Calculated properties

| Compound | Symmetry | Case | Theory | Result | experimental value |
|---|---|---|---|---|---|
| CrOF | Pnma | - | r2SCAN+U fit to orders, mean field | MFA antiferromagnetic transition temperature T_N by energy-mapping analysis 56 K | - |
| PdCo2S3 | P4_2/mmc | - | r2SCAN+rVV10 fit to orders, mean field | MFA antiferromagnetic transition temperature T_N by energy-mapping analysis 537 K | - |
| NiTlCl3 | Pm-3m | transition: Néel | r2SCAN+U fit to orders, mean field | MFA antiferromagnetic transition temperature T_N by energy-mapping analysis 485 K | - |
| RuRbTeO6 | Imma | transition: Néel | r2SCAN fit to orders | MFA antiferromagnetic transition temperature T_N by energy-mapping analysis 459 K; paramagnetic Curie temperature θp by total-energy mapping of magnetic orders -565 K; spin-wave bandwidth from exchange constants fitted to magnetic orderings 74 meV; magnon velocity from energy mapping 38.9 km/s | - |
| NiFeO5P | C2/c | transition: Néel | r2SCAN+U fit to orders, mean field | MFA antiferromagnetic transition temperature T_N by energy-mapping analysis 361 K | - |
| MnBaO2 | P2_1/c | transition: Néel | r2SCAN+U fit to orders, mean field | MFA antiferromagnetic transition temperature T_N by energy-mapping analysis 640 K | - |
| Fe2Rb3Br2Cl7 | C2/m | transition: Néel | r2SCAN+U+rVV10 fit to orders, mean field | MFA antiferromagnetic transition temperature T_N by energy-mapping analysis 338 K | - |
| B1 manganese(II) oxide | - | transition: Néel | r2SCAN fit to orders, mean field | MFA antiferromagnetic transition temperature T_N by energy-mapping analysis 245 K | - |
| chromium(II) oxide (CrO) | C2/m | transition: Néel | r2SCAN+U fit to orders, mean field | MFA antiferromagnetic transition temperature T_N by energy-mapping analysis 589 K | - |
| Tc3FeO12 | R-3c | transition: Néel | r2SCAN fit to orders | MFA antiferromagnetic transition temperature T_N by energy-mapping analysis 20 K; paramagnetic Curie temperature θp by total-energy mapping of magnetic orders -21 K; spin-wave bandwidth from exchange constants fitted to magnetic orderings 2 meV; magnon velocity from energy mapping 1.5 km/s | - |
| MnCs2Cl5 | P4/mmm | transition: Néel | r2SCAN+U+rVV10 fit to orders, mean field | MFA antiferromagnetic transition temperature T_N by energy-mapping analysis 181 K | - |
| silver ferrite (AgFeO2) | Pna2_1 | transition: Néel | r2SCAN+U fit to orders, mean field | MFA antiferromagnetic transition temperature T_N by energy-mapping analysis 1088 K | - |
| Tc2LaLiO6 | R32 | transition: Néel | r2SCAN fit to orders | MFA antiferromagnetic transition temperature T_N by energy-mapping analysis 1088 K; paramagnetic Curie temperature θp by total-energy mapping of magnetic orders -1415 K; spin-wave bandwidth from exchange constants fitted to magnetic orderings 188 meV; magnon velocity from energy mapping 59.7 km/s | - |
| BaNi2P2O8 | R-3 | transition: Néel | r2SCAN+U fit to orders, mean field | MFA antiferromagnetic transition temperature T_N by energy-mapping analysis 23 K | - |
| manganese chloride (MnCl2) | Pbcn | - | r2SCAN+U+rVV10 fit to orders, mean field | MFA antiferromagnetic transition temperature T_N by energy-mapping analysis 145 K | - |
| rubidium nickel fluoride (RbNiF3) | P6_3/mmc | transition: Néel | r2SCAN+U fit to orders | MFA antiferromagnetic transition temperature T_N by energy-mapping analysis 136 K; paramagnetic Curie temperature θp by total-energy mapping of magnetic orders -116 K; spin-wave bandwidth from exchange constants fitted to magnetic orderings 38 meV; magnon velocity from energy mapping 11.6 km/s | RbNiF3 (6H, P63/mmc): Curie-Weiss temperature -300 K (Curie-Weiss susceptibility fit) |
| NaMn2CuAs2 | I41md | transition: Néel | r2SCAN fit to orders | MFA antiferromagnetic transition temperature T_N by energy-mapping analysis 1279 K; paramagnetic Curie temperature θp by total-energy mapping of magnetic orders -2001 K | - |
| VPt3O8 | P2/m | transition: Néel | r2SCAN fit to orders | MFA antiferromagnetic transition temperature T_N by energy-mapping analysis 63 K; paramagnetic Curie temperature θp by total-energy mapping of magnetic orders -76 K; spin-wave bandwidth from exchange constants fitted to magnetic orderings 33 meV; magnon velocity from energy mapping 27.5 km/s | - |
| NiMg3O4 | Pm-3m | transition: Néel | r2SCAN+rVV10 fit to orders, mean field | MFA antiferromagnetic transition temperature T_N by energy-mapping analysis 763 K | - |
| RuLi2O4 | Pc | transition: Néel | r2SCAN fit to orders | MFA antiferromagnetic transition temperature T_N by energy-mapping analysis 25 K; paramagnetic Curie temperature θp by total-energy mapping of magnetic orders -12 K; spin-wave bandwidth from exchange constants fitted to magnetic orderings 9 meV; magnon velocity from energy mapping 3.1 km/s | - |
| MnBe2I6 | Ibam | transition: Néel | r2SCAN+U+rVV10 fit to orders, mean field | MFA antiferromagnetic transition temperature T_N by energy-mapping analysis 438 K | - |
| CoMnF6 | P2/c | transition: Néel | r2SCAN+U fit to orders | MFA antiferromagnetic transition temperature T_N by energy-mapping analysis 422 K; paramagnetic Curie temperature θp by total-energy mapping of magnetic orders -385 K; spin-wave bandwidth from exchange constants fitted to magnetic orderings 61 meV; magnon velocity from energy mapping 16.7 km/s | - |
| FeAgK2I6 | P2_1/c | transition: Néel | r2SCAN+rVV10 fit to orders | MFA antiferromagnetic transition temperature T_N by energy-mapping analysis 142 K; paramagnetic Curie temperature θp by total-energy mapping of magnetic orders -276 K; spin-wave bandwidth from exchange constants fitted to magnetic orderings 22 meV; magnon velocity from energy mapping 18.3 km/s | - |
| Ba2NiO3 | Cmcm | transition: Néel | r2SCAN+U fit to orders, mean field | MFA antiferromagnetic transition temperature T_N by energy-mapping analysis 530 K | - |
| barium monoferrite (BaFe2O4) | Ima2 | transition: Néel | r2SCAN+U fit to orders | MFA antiferromagnetic transition temperature T_N by energy-mapping analysis 1286 K; paramagnetic Curie temperature θp by total-energy mapping of magnetic orders -1331 K; spin-wave bandwidth from exchange constants fitted to magnetic orderings 132 meV; magnon velocity from energy mapping 36.6 km/s | - |
| cesium vanadium trichloride (CsVCl3) | P6_3/mmc | transition: Néel | r2SCAN+rVV10 fit to orders, mean field | MFA antiferromagnetic transition temperature T_N by energy-mapping analysis 696 K | - |
| KYCo2O5 | P4/mmm | - | r2SCAN+U+rVV10 fit to orders, mean field | MFA antiferromagnetic transition temperature T_N by energy-mapping analysis 1532 K | - |
| nickel(II) oxide (NiO) | P6_3/mmc | transition: Néel | r2SCAN+U fit to orders, mean field | MFA antiferromagnetic transition temperature T_N by energy-mapping analysis 419 K | - |
| perovskite VRbF3 | - | - | r2SCAN+U+rVV10 fit to orders, mean field | MFA antiferromagnetic transition temperature T_N by energy-mapping analysis 136 K | - |
| TaMnO3F | P4_1 | transition: Néel | r2SCAN+U fit to orders | MFA antiferromagnetic transition temperature T_N by energy-mapping analysis 42 K; paramagnetic Curie temperature θp by total-energy mapping of magnetic orders -61 K | - |
| PtNi2O4 | Cmmm | transition: Néel | r2SCAN+U fit to orders | MFA antiferromagnetic transition temperature T_N by energy-mapping analysis 324 K; paramagnetic Curie temperature θp by total-energy mapping of magnetic orders -342 K; spin-wave bandwidth from exchange constants fitted to magnetic orderings 91 meV; magnon velocity from energy mapping 32.9 km/s | - |
| Fe4Ac3LaO12 | P4_2/nmc | transition: Néel | r2SCAN+U fit to orders | MFA antiferromagnetic transition temperature T_N by energy-mapping analysis 961 K; paramagnetic Curie temperature θp by total-energy mapping of magnetic orders -1125 K; spin-wave bandwidth from exchange constants fitted to magnetic orderings 99 meV; magnon velocity from energy mapping 35.3 km/s | - |